Simulation summary

| compound | symmetry | case | functional | remark | magnetization M [μB per atom] |
|---|---|---|---|---|---|
| Cu2MnRb2Te4 | - | (110)-cut slab, thickness ≈ 8 Å, indices referred to the ordered cell | r2SCAN | - | 0.33 |
| MnNi5 | - | (10-10) film, about 7 Å thick ({11-20} on the underlying hexagonal axes), with Pd for the outermost Ni | r2SCAN | - | 1.10 |
| Fe3GaAl2 | P4/mmm | (110) surface, 8.1 Å film | PBEsol | - | 0.70 |
| CoAu5 | - | (101) film, about 11 Å thick ({331} on the underlying cubic axes), with Zn for the outermost Au | HSE06 | - | 0.37 |
| orthorhombic NiY2BaO5 | No. 71 | - | PBEsol | not the ground state | 0.14 |
| tetragonal NiAsO4 | No. 109 | - | SCAN0 | - | 0.17 |
| orthorhombic MoHfO4 | No. 65 | (100) surface plane, 13.4 Å thick film | r2SCAN | - | 0.33 |
| tetragonal MnCuCs2Cl6 | No. 139 | (100) surface plane, 7.2 Å thick film | HISS | - | 0.40 |
| monoclinic CuF3 (copper(III) fluoride) | No. 12 | 2D form, 2 layers thick | r2SCAN+D4 | - | 0.50 |
| monoclinic Sn3MoVTe10 | No. 8 | - | PBEsol | - | 0.06 |
| monoclinic IrRb4O4 | No. 12 | (010) surface plane, 12.9 Å thick film | r2SCAN | doubtful: two programs disagree under PBEsol | 0.33 |
| RhCo | - | (110) film, about 9 Å thick ({100} on the underlying cubic axes), with Al for the outermost Co | PBEsol | - | 0.53 |
| tetragonal MnUBa2S5O | No. 107 | - | optB88-vdW+U | - | 0.50 |
| HfNbMn2 | Fm-3m | - | PBEsol+SOC | - | 0.10 |
| Au3Mn | - | (100)-cut slab, approx. thickness 8 Å, Cu instead of the outermost Au | PBEsol | - | 1.07 |
| rhombohedral Zn7Ti2Sc4 | No. 160 | - | HSE06 | - | 0.39 |
| CoScGe | - | (10-10)-cut slab, approximately 11 Å thick, indexed in the ordered unit cell, with Hf on the outermost Sc sites | LDA | doubtful | 0.00 |
| rhombohedral Cr3TiTe8 | No. 166 | 2D form, number of layers: 1 | r2SCAN+rVV10 | - | 0.67 |
| orthorhombic Co6WTa | No. 25 | - | PBEsol | - | 0.30 |
| rhombohedral VZr2Se6 | No. 148 | - | rev-vdW-DF2 | - | 0.13 |
| Fe7Pt6 | R-3m | (10-11) surface, 4.1 Å film | PBEsol | - | 1.77 |
| AmP | Fm-3m | (110) surface, 8.0 Å film | HLE17 | - | 3.00 |
| cubic ordered PuAs0.25P0.75 | No. 221 | - | r2SCAN | - | 2.49 |
| In2Ti6N | - | (111)-cut slab, approximately 10 Å thick, indexed in the ordered unit cell, with Fe on the outermost In sites | r2SCAN | doubtful | 0.00 |
| cotunnite-type manganese(II) fluoride | No. 62 | (001) surface plane, 6.9 Å thick film | PBEsol | not the ground state | 1.67 |
| HoTiGe | P4/nmm | - | HSE12 | - | 1.77 |
| cubic GaCoRuMn | No. 216 | (110) surface plane, 8.2 Å thick film | HSE06 | - | 1.34 |
| cubic Cd2AgCe | No. 225 | (110) surface plane, 5.0 Å thick film | HISS | - | 0.26 |
| tetragonal CrN (chromium nitride) | No. 87 | (101) surface plane, 8.5 Å thick film | SOGGA | - | 0.38 |
| MoRu4Co | P-6m2 | (11-20) surface, 6.7 Å film | PBEsol | - | 0.28 |
| rhombohedral Mn2MgF6 | No. 148 | - | HSE12 | - | 1.11 |
| Ru2WTa3 | - | (101)-cut slab, slab thickness ca. 9 Å, Miller indices {310} in the underlying cubic lattice, Co substitution at the outermost Ru positions | PBEsol | - | 0.04 |